Within DD-r2SCAN, a pair made of P at the C position and a H interstitial defect in 4H-silicon carbide (at the h site of C, total magnetic moment 0 μ_B for q = +2 and 1 μ_B for q = +1, metastable configuration for q = +2) (remark: one charge is never the lowest (negative U); the pair isn't bound at some charges; from an extrapolated curve; such values missed their lab check) is found to have a relaxation energy (charge +1, from the geometry of charge +2) of 1.82 eV.
gaseous BMe2(Me-amd) (name: (N,N'-dimethylacetamidinato)dimethylborane) was studied in ωB97X-D3(BJ), where its B-C distance (center to ligand) equals 1.604 Å, its B-N distance (center to ligand) equals 1.619 Å, its C-B-C angle equals 118 degrees, its smallest C-B-N angle equals 113 degrees, its largest C-B-N angle equals 114 degrees and its N-B-N angle equals 79 degrees.
the 3rd TS for Si-O cleavage with HF2⁻(aq) as the etching species and the Si(OSiH3)F2-OSiH3 cluster standing in for SiO2 (6 further explicit waters, etchant at 1 mol/L, associative path; at this point: H transfer) was studied in ωB97M-V/SMD//B3LYP-D4, where its Si-O Wiberg bond order (bond to the leaving group) equals 0.44, its intrinsic atomic orbital charge on the central Si equals 1.95 e and its intrinsic atomic orbital charge on the leaving O equals -0.90 e.
An O atom (neighbours Ga at 1.93 Å (which has 4 O), In at 2.22 Å (6 O), Zn at 2.22 Å (4 O), In at 2.34 Å (6 O); 3.91 Å from the defect) at an O vacancy (charge +2; the missing O was bonded to 1 In and 2 Ga; nearest metals In at 1.9 Å, Ga at 2.5 Å, Ga at 2.6 Å, Ga at 3.0 Å and Ga at 3.3 Å) in amorphous In-Ga-Zn-O (In:Ga:Zn = 2:3:1) was studied in HSE06 ΔSCF on r2SCAN geometries (remark: not checked against measurements; a learned potential made the glass; without the cell's charged background, about 0.2 eV higher per unit of positive charge), where its core-level O 1s binding-energy shift (relative to its element's mean in the defect-free film) equals 0.17 eV.
A pair made of P at the N position and interstitial Ga in wurtzite gallium nitride (most stable geometry for each charge state) was studied in DD-r2SCAN (remark: not checked against measurements), where its lowest principal value of the elastic dipole (positive if it expands the crystal) (charge +1, Fermi level at the valence band top) equals 29.4 eV, its middle principal value of the elastic dipole (positive if it expands the crystal) (charge +1, Fermi level at the valence band top) equals 40.0 eV and its highest principal value of the elastic dipole (positive if it expands the crystal) (charge +1, Fermi level at the valence band top) equals 56.2 eV.
The band of the symmetric Ti-O stretch of OH bonded to three Ti (mixed with the symmetric Ti-O stretch of O bonded to three Ti; the lower in wavenumber of 2 such; one mode per cell) on TiN(111), with a full layer of O in the places of the next N, and H on one O in three (0.9 nm² cell) was studied in rev-vdW-DF2 (remark: an idealized termination), where its mean length of the stretching bonds equals 2.133 Å.
the surface reaction SiH2I2* → SiHI2* + H* on silicon-terminated tetragonal MoSi2(112) precovered with 9.7 CO/nm² (supercell area of 1.24 nm²) was studied in optB88-vdW//rev-vdW-DF2 (remark: the same calculation in rev-vdW-DF2 missed its lab check on clean surfaces' barriers; the surface itself rearranges; the layer rearranges into a lower form than its reference; an adsorbed state may be short-lived; the layer has a lower arrangement that the search missed; counts from the reactant's rearranged layer; the top may be too high, as its layer is in a higher form than the reactant's; may include a further rebuilding of the surface), where its activation barrier from the adsorbed reactant equals 3.83 eV.
Within HSE06, a pair made of Mg at the Si position and N at the O position in low quartz (silica) (most stable geometry for each charge state) (remark: not checked against measurements) is found to have a relaxation volume (charge 0) of -19.0 Å³.
Pt_S in free-standing monolayer 1T-HfS2 was studied in HSE06 (remark: a hybrid suits the metal reservoir poorly; a lower bound, as the guest's own compounds aren't counted; not checked against measurements), where its formation energy when neutral (Hf-rich, with Pt from fcc Pt) equals -0.43 eV and its formation energy when neutral (S-rich, with Pt from fcc Pt) equals 2.23 eV.
Within HSE06, P on Si's site with added H near the interface of nitrided SiO2 on 4H-SiC(11-20) (2.2 Å into the 4H-SiC from interface 1) (remark: one site in one model; its depth differs with its charge; this method missed its lab check) is found to have an isotropic P-31 hyperfine coupling of the atom with the most spin (charge state +1) of 1371.3 MHz.
the formation of Nb(CH3)2Cl2* and CH3* from Nb(CH3)3Cl2* on the Si-terminated (10-12) face of NbSi2 precoated with silicon at 13.7 at./nm² (supercell area of 1.53 nm²) was studied in rev-vdW-DF2 (remark: this method missed its lab check on clean surfaces' barriers; an adsorbed state may be short-lived; a ligand has nearly left the adsorbed molecule; the layer has a lower arrangement that the search missed; the barrier may be too high, as the path starts above the reactants' lowest state), where its activation barrier from the adsorbed reactant equals 0.67 eV.
Within rev-vdW-DF2, CH3OH* → CH3O* + H* on Rh(111) precovered with 3.0 PF3/nm² (supercell area of 1.01 nm²) (remark: not checked against measurements) is found to have a reaction energy (each species adsorbed separately) of -0.11 eV.
Within r2SCAN, a pair made of N at the P position and a P monovacancy in zinc-blende gallium phosphide (charge -1, C1 symmetry, atom: the defect's N, with 4 Ga as neighbours) is found to have a single-atom (Einstein) wavenumber (stiffest axis, with all other atoms held) of 485 cm-1, a single-atom (Einstein) wavenumber (middle axis, with all other atoms held) of 472 cm-1 and a single-atom (Einstein) wavenumber (softest axis, with all other atoms held) of 423 cm-1.
Within PW6B95-D3(BJ)//ωB97X-D3(BJ), the gas-phase proton-transfer reaction In(CH3O)F2 + CH3OH → In(CH3O)2F + HF is found to have a reaction enthalpy at 298 K of 28.0 kJ/mol.
A pair made of N at the O position and Y at the Ge position in alpha-quartz germanium dioxide (charge 0, spin 1, about C1 symmetry, nucleus: Ge with 3 O at 1.74 Å and 1 N at 1.87 Å, 1.87 Å from the atom with the most spin) was studied in HSE06 (remark: the isotropic part lacks core polarization), where its principal ⁷³Ge hyperfine value (smallest in size) equals 20.5 MHz, its principal ⁷³Ge hyperfine value (middle in size) equals 20.9 MHz and its principal ⁷³Ge hyperfine value (largest in size) equals 22.5 MHz.
A H interstitial defect in periclase (magnesium oxide) (μ_tot(q = 0) = 1 μB, μ_tot(q = -1) = 0 μB) was studied in HSE06 + one-dimensional multiphonon theory (remark: one charge is never the lowest (negative U); such values missed their lab check badly, and real capture can be far faster), where its direct multiphonon capture cross-section at 300 K (electron capture at charge 0) equals 4.7e-14 cm², its direct multiphonon capture cross-section at 150 K (electron capture at charge 0) equals 6.6e-14 cm², its direct multiphonon capture cross-section at 450 K (electron capture at charge 0) equals 3.8e-14 cm², its direct multiphonon capture coefficient at 300 K (electron capture at charge 0) equals 9.2e-07 cm³/s and its activation energy of the capture cross-section near 300 K (electron capture at charge 0) equals -0.01 eV.
Co at the In position in ordered In0.25Al0.75As (#215) (ordered structure, atoms exchanged with the bulk elements) was studied in HSE06 (remark: a hybrid suits this metal reservoir poorly; not checked against measurements), where its formation energy with Fermi level in mid gap equals 0.42 eV, its most stable charge with Fermi level in mid gap equals -1 e and its formation energy with Fermi level at valence band top (charge -1) equals 1.49 eV.
an additional beryllium atom in the amorphous TiN matrix (starting positions at the largest voids, after relaxation, mean over sites) was studied in RPBE on r2SCAN geometries (remark: not checked against measurements; a learned potential made the glass), where its solution energy (against bulk Be) equals -0.17 eV.
the reaction MoH2Cp2* → MoHCp2* + H* on Mo(110) precovered with 11.4 O per nm² (1.75 nm² cell) was studied in rev-vdW-DF2 (remark: this method missed its lab check on clean surfaces' barriers; the layer has a lower arrangement that the search missed; the barrier may be far too high, as the path may not begin at the reactant's lowest pose; the layer rearranges into a higher form than its reference, and a lower one may exist; only an estimate, as no saddle converged), where its energy of the transition state relative to the gas-phase reactant equals -1.56 eV and its energy of the transition state less that on the clean surface, both relative to the gas equals 2.93 eV.
Within r2SCAN on HSE06 geometries, a Mo interstitial defect in α-alumina (charge +2, spin 1, about S6 symmetry, nucleus: O with 4 Al at 1.87 to 1.97 Å, 4.25 Å from the atom with the most spin, mean of 6 alike) (remark: in a test radical the isotropic part was over 25% off the all-electron value) is found to have an isotropic ¹⁷O hyperfine coupling a of -0.57 MHz and an axial ¹⁷O hyperfine coupling b (A∥ = a + 2b) of -0.24 MHz.
Within ωB97M-V/C-PCM//B3LYP-D4 with no outer waters, the aqueous equilibrium [Co(C2H8N2)2(H2O)2]²⁺ + C2H8N2 ⇌ [Co(C2H8N2)3]²⁺ + 2 H2O (ligand, in any protonation state: ethylenediamine) (remark: the same calculation in ωB97M-V/SMD missed its lab check) is found to have a log10 of the binding constant at 25 °C of 10.5.
Within PBEsol, Cl at a vacancy of Os near Os on Al's site in OsAl (#221) (remark: not checked against measurements) is found to have a formation energy relative to that of Cl on Al's site of -0.31 eV.
Within RPBE//r2SCAN+rVV10, the reaction Mg* + Cl* + CH3COOH(g) → Mg(CH3COO)* + HCl(g) at a top Mg atom (originally bonded to 5 Cl) on MgCl2 surface with (10-14) orientation (1.56 nm² supercell) (remark: not checked against measurements) is found to have a reaction energy of the ligand's uptake of 0.28 eV.
Within HSE06-D3(BJ)//r2SCAN+rVV10 with a CCSD(T) cluster correction, the etch step (*C)3CH + HF(g) → (*C)2CHF + *CH (HF breaking the C-C back bond) on 1 ML H on diamond(111), i.e. one H atom per top-layer C atom (cell area 0.88 nm²) (remark: not checked against measurements) is found to have an adsorption energy before reaction (negative if bound) of -0.08 eV and a reaction energy (from the separated reactants to the product) of 5.15 eV.
Within r2SCAN+rVV10, one H2O molecule in vitreous CaMgSi2O6 (at one cell's bottleneck, in a ring of 4 Ca, 1 Si and 5 O atoms, centred 1.83 Å from the nearest atom of the undisturbed glass, closest contact H to O 1.47 Å) (remark: a learned potential made the glass; bonds of the glass change; for the intact gas, which may also react with the glass) is found to have a length of the hop over the barrier of 3.9 Å, a largest net move of an atom of the glass in the hop over the barrier of 1.7 Å, a barrier of that single hop from its shallower side (at coarser settings) of 0.46 eV and a barrier of that single hop from its deeper side (at coarser settings) of 0.99 eV.
An ordered alloy with Sn substituting for 1 of 16 Ge atoms in germanium (Ge) (#227) (neutral Ge15Sn supercell, space group F-43m, (111)[11-2] shear, all other stress components relaxed) was studied in r2SCAN (remark: on a coarse k-mesh that may miss the band edges), where its band gap (from the highest filled to the lowest empty level, so zero if the guest adds carriers, at r2SCAN's highest stress) equals 0.00 eV.
Within ωB97M-V/C-PCM//B3LYP-D4, the aqueous cleavage of the Sn-O bond of Sn(CH3)2(OH)-OSn(OH)2CH3 (a cluster model of a tin-oxo resist) by HF with H3O⁺ (via initial addition of the incoming ligand to the metal, 1 M etchant as a preformed complex, 3 added explicit waters) (remark: this method missed its lab check; a lower path may exist; the metal has fewer neighbors than in many solids, so may react far more easily than its film; the metal may hold too few waters; ωB97M-V's barriers on metals are below measured ones; forms with a further bridge, which can be much lower, were left out) is found to have a Gibbs energy barrier at 25 °C (largest rise from the reactants or any minimum reached first) of 25.9 kJ/mol and a log10 of the Eyring rate per bond in s⁻¹ (25 °C, 1 mol/L of preassociated etchant) of 8.3.
The O atom (of those within 4 Å) whose 1s level changes most at an O vacancy (charge +2) in amorphous In-Ga-Zn-O (In:Ga:Zn = 3:1:1) was studied in r2SCAN ΔSCF (remark: not checked against measurements; a learned potential made the glass; some sites aren't minima in HSE06; some sites include a lasting rearrangement of the glass), where its scatter (1σ) of the core-level O 1s binding-energy shift (over 34 sites) equals 0.36 eV.
Sb diffusing by the vacancy mechanism in tantalum hemicarbide (Ta2C) (#164) (substitutional on the Ta site, paired with V_Ta) was studied in PBEsol on r2SCAN geometries (remark: not checked against measurements; activation energies built on it missed their lab check), where its migration barrier (within the (001) plane) equals 4.99 eV, its upper bound on the migration barrier (in all three dimensions) equals 6.55 eV and its top of the highest hop in which the guest moves (above the lowest guest-vacancy pair) equals 4.99 eV.
Within rev-vdW-DF2, the reaction Si(CH3)2(N(C(CH3)(NCH(CH3)2))(CH(CH3)2))* → iPr-amd* + Si(CH3)2* on Co(0001) (iPr-amd: N,N'-diisopropylacetamidinate) (remark: not checked against measurements) is found to have a reaction energy (each species adsorbed separately) of -0.28 eV.
the gas-phase proton-transfer reaction SiBr3I + HI → SiBr2I2 + HBr was studied in ωB97M-V//ωB97X-D3(BJ), where its Eckart tunneling factor at the highest transition state (100 °C) equals 1.1, its Eckart tunneling factor at the highest transition state (200 °C) equals 1.1, its Eckart tunneling factor at the highest transition state (300 °C) equals 1.1 and its Eckart tunneling factor at the highest transition state (400 °C) equals 1.
Within HSE06 on r2SCAN geometries, an O atom (bonded to 1 Ga and 2 Zn at 1.82 to 2.10 Å) in amorphous In-Ga-Zn-O (In:Ga:Zn = 5:1:3) (quenched, defect-free, sample ID 5) (remark: such values missed their lab check; a learned potential made the glass) is found to have a quadrupole coupling C_Q of ¹⁷O of 2.36 MHz.